When gaseous WOCl4(AsH3) (name: (arsine)tetrachlorooxotungsten) is calculated with binary-encounter-Bethe (BEB) theory on G0W0 levels//ωB97X-D3(BJ) (remark: not checked against measurements), the peak total electron-impact ionisation cross-section is 24.8 Å² and the peak position of the electron-impact ionization cross section is 70 eV. We ran binary-encounter-Bethe (BEB) theory on G0W0 levels//ωB97X-D3(BJ) on gaseous MnCp(CO)2(PF3) (name: dicarbonyl(cyclopentadienyl)(trifluorophosphine)manganese) (remark: not checked against measurements) and found that its peak total electron-impact ionisation cross-section is 27.1 Å² and its peak position of the electron-impact ionization cross section is 92 eV. We ran binary-encounter-Bethe (BEB) theory on G0W0 levels//ωB97X-D3(BJ) on gaseous B(O)H (name: hydridooxoboron) (remark: this method missed its lab check) and found that its peak total electron-impact ionisation cross-section is 3.51 Å². We ran binary-encounter-Bethe (BEB) theory on G0W0 levels//ωB97X-D3(BJ) on gaseous Zn(OAc)2 (name: bis(acetato)zinc) (remark: this method missed its lab check) and found that its peak total electron-impact ionisation cross-section is 17.6 Å². When gaseous Cu(acac)(SMe2) (name: (acetylacetonato)(dimethyl sulfide)copper) is calculated with binary-encounter-Bethe (BEB) theory on G0W0 levels//ωB97X-D3(BJ) (remark: not checked against measurements), the peak total electron-impact ionisation cross-section is 30.5 Å² and the peak position of the electron-impact ionization cross section is 82 eV. When gaseous AsClBr2 (name: dibromochloroarsine) is calculated with binary-encounter-Bethe (BEB) theory on G0W0 levels//ωB97X-D3(BJ) (remark: this method missed its lab check), the peak total electron-impact ionisation cross-section is 15.8 Å².